Simulation summary

| Compound | System | Functional | Remark | Log10 of the equilibrium fractional coverage by the intact molecule, ignoring reactions (250 °C) |
|---|---|---|---|---|
| bare Ru(0001) | bis(cyclopentadienyl)dimethylhafnium adsorbed on a full inhibitor layer of butanal (bound by butanal → C4H7O* + ½ H2; 3.8 per nm²), less one molecule per cell,, 1.57 nm² cell, gas at 10 Pa | transition-state theory on rev-vdW-DF2//r2SCAN+rVV10 | not checked against measurements; the inhibitors move aside, over an unknown barrier; with estimated vibrations | -7.3 |
| clean (110) surface of copper | HfCl4 adsorbed on a full inhibitor layer of (dimethylamino)trimethylsilane (bound by SiMe3(NMe2) → SiC5H14N* + ½ H2; 1.9 per nm²), A = 1.08 nm², P = 10 Pa | transition-state theory on r2SCAN+rVV10 | not checked against measurements; with estimated vibrations | -2.3 |
| distorted bare cubic TaN(100) surface | tetrakis(dimethylamido)hafnium adsorbed on a full inhibitor layer of bis(dimethylamino)dimethylsilane (bound by SiMe2(NMe2)2 → SiC4H12N* + C2H6N*; 1.3 per nm²), A = 1.54 nm², P = 10 Pa | transition-state theory on optB88-vdW//r2SCAN+rVV10 | not checked against measurements; its electronic state is in doubt; the ideal slab's distortion is peculiar to this cell; with estimated vibrations | -6.1 |
| non-crystalline HfO2 with an areal fluorine density of 6.7 atoms nm⁻² | HfCl4 adsorbed on a full inhibitor layer of aniline (bound by aniline → aniline*; 3.3 per nm²), less one molecule per cell,, A = 1.19 nm², P = 10 Pa | transition-state theory on r2SCAN+rVV10 | not checked against measurements; it binds more strongly between the inhibitors; one patch of a glass that a learned potential made; the slab has a lower form; with estimated vibrations | -1.2 |